Computed values

Cu2ZnGeTe3S in Cm, (010) surface by r²SCAN → adsorption energy of whole H2 in r2SCAN -0.07 eV